DFT results

crystal; case; theory; remark; result
K_W substitutional defect in amorphous W₃₉Si₂₃N₃₈; site-averaged; PBEsol on r2SCAN geometries; "not checked against measurements; a learned potential made the glass"; substitution energy relative to bulk K and bulk W 2.61 eV
Ta_Nb substitutional defect in amorphous NbN; site-averaged; PBEsol on r2SCAN geometries; "not checked against measurements; a learned potential made the glass"; substitution energy relative to bulk Ta and bulk Nb 0.07 eV
substitutional Zr at the Co site 0.9 Å below the Co/Si-terminated CoSi(100) surface; optimized geometry has Zr off its nominal site; RPBE on rescaled rev-vdW-DF2 geometries; "the same calculation in rev-vdW-DF2 missed its lab check on pure metals; the clean slab may be magnetic; run without spin, though it may be magnetic; a host atom moved far off its site"; Zr_Co defect formation energy (μ_Zr from solid Zr, μ_Co from ferromagnetic bulk Co) -0.06 eV
substitutional Ga at the Ni site 1.4 Å below the Al-terminated NiAl(100) surface; -; RPBE on rescaled rev-vdW-DF2 geometries; "the same calculation in rev-vdW-DF2 missed its lab check on pure metals; the clean slab may be magnetic; run without spin, though it may be magnetic; metastable, as the impurity lies over 1 eV lower away from the site"; ΔE for host + GaH₃(g) → host with Ga replacing one Ni + 3/2 H₂(g) + Ni(s, ferromagnetic) 0.60 eV
substitutional H at the Pt site 4.0 Å below the Si-terminated PtSi(011) surface; b < a < c, H at a side of the vacated site, vacancy formation included; r2SCAN+rVV10 on rescaled rev-vdW-DF2 geometries; the same calculation in rev-vdW-DF2 missed its lab check on pure metals; E_sub(H_Pt), references ½ H₂ gas and solid Pt 2.37 eV
substitutional Ge at the Si site 2.6 Å below the Si/Ti-terminated Ti₅Si₃(0001) surface; -; r2SCAN+rVV10 on rescaled rev-vdW-DF2 geometries; "the same calculation in rev-vdW-DF2 missed its lab check on pure metals; the slab may have a lower magnetic state"; substitutional energy of Ge at the Si site (μ_Ge and μ_Si from the pure solids) 0.13 eV
Sb_Ni substitutional defect in amorphous Ni₅₀Ta₅₀; site-averaged; RPBE on r2SCAN geometries; "not checked against measurements; a learned potential made the glass; only 2 sites gave a value"; substitution energy relative to bulk Sb and bulk Ni 1.06 eV
Sn in place of one Ti atom in the top plane of the Si/Ti-terminated C54-TiSi2(131) surface; axes a < b < c; RPBE on rescaled rev-vdW-DF2 geometries; the same calculation in rev-vdW-DF2 missed its lab check on pure metals; "substitution energy E_sub (Sn from solid α-Sn, Ti to solid Ti) 1.06 eV; E_seg (vs. equivalent site 4.6 Å deep, negative when this site is preferred) -3.01 eV"
S substituting for one Ti atom at a depth of 2.2 Å in Ti(0001); -; r2SCAN+rVV10 on rescaled rev-vdW-DF2 geometries; "the same calculation in rev-vdW-DF2 missed its lab check on pure metals; magnetic, but relaxed without spin; a whole plane shifted sideways, so it may depend on the slab's size"; "E_f(S_Ti) referenced to H₂S(g) − H₂(g) and solid Ti -1.80 eV; E_seg (vs. equivalent site 4.5 Å deep, negative when this site is preferred) -0.45 eV"
P_W substitutional defect in amorphous Ta₄₀W₃₅Si₂₅; site-averaged; RPBE on r2SCAN geometries; "not checked against measurements; a learned potential made the glass; only 2 sites gave a value"; substitution energy relative to bulk P and bulk W -0.39 eV
Hf_Zr substitutional defect in amorphous Ru₅₀Zr₅₀; site-averaged; RPBE on r2SCAN geometries; "not checked against measurements; a learned potential made the glass; only 1 site gave a value"; substitution energy relative to bulk Hf and bulk Zr -0.05 eV
Ag in place of one Ni atom 3.3 Å below the Ni/Si-terminated NiSi(010) surface; axes b < a < c; rev-vdW-DF2; this method missed its lab check on pure metals; "Ag_Ni defect formation energy (μ_Ag from solid Ag, μ_Ni from ferromagnetic bulk Ni) 2.27 eV; E_seg (vs. equivalent site 5.0 Å deep, negative when this site is preferred) -0.04 eV"
TiN(100) with one Ti at 4.2 Å depth replaced by Nb; -; RPBE on rescaled rev-vdW-DF2 geometries; "the same calculation in rev-vdW-DF2 missed its lab check on pure metals; run without spin, though it may be magnetic"; substitutional energy of Nb at the Ti site (μ_Nb and μ_Ti from the pure solids) 1.43 eV
Au_Zr substitutional defect in amorphous Cu₅₀Zr₅₀; site-averaged; DFT (r2SCAN); "not checked against measurements; a learned potential made the glass; only 1 site gave a value"; substitution energy relative to bulk Au and bulk Zr -0.44 eV
substitutional Sc on one Si site 0.4 Å below the Si-terminated NbSi₂(101̄2) surface; -; rev-vdW-DF2; this method missed its lab check on pure metals; "substitutional energy of Sc at the Si site (μ_Sc and μ_Si from the pure solids) 0.12 eV; E_seg (vs. equivalent site 4.1 Å deep, negative when this site is preferred) -1.09 eV"
Si on Ni's site in amorphous Ni50Zr50; mean over sites; DFT (r2SCAN); "not checked against measurements; a learned potential made the glass; only 2 sites gave a value"; substitution energy relative to bulk Si and bulk Ni -0.73 eV
Sc substituting for one Ru atom at a depth of 2.1 Å in Al/Ru-terminated RuAl(110); -; BEEF-vdW on rescaled rev-vdW-DF2 geometries; the same calculation in rev-vdW-DF2 missed its lab check on pure metals; "substitutional energy of Sc at the Ru site (μ_Sc and μ_Ru from the pure solids) -0.48 eV; E_seg (vs. equivalent site 4.2 Å deep, negative when this site is preferred) -0.80 eV"
H in place of one Ti atom 5.1 Å below the Si/Ti-terminated TiSi(210) surface; axes b < c < a, H sits at the side of the vacancy, whose formation is included; rev-vdW-DF2; this method missed its lab check on pure metals; E_sub(H_Ti), references ½ H₂ gas and solid Ti 3.19 eV
Ir substituting for one Si atom at a depth of 2.3 Å in Mo/Si-terminated tetragonal MoSi₂(110); -; RPBE on rescaled rev-vdW-DF2 geometries; the same calculation in rev-vdW-DF2 missed its lab check on pure metals; "substitutional energy of Ir at the Si site (μ_Ir and μ_Si from the pure solids) 2.15 eV; E_seg (vs. equivalent site 4.5 Å deep, negative when this site is preferred) -0.58 eV"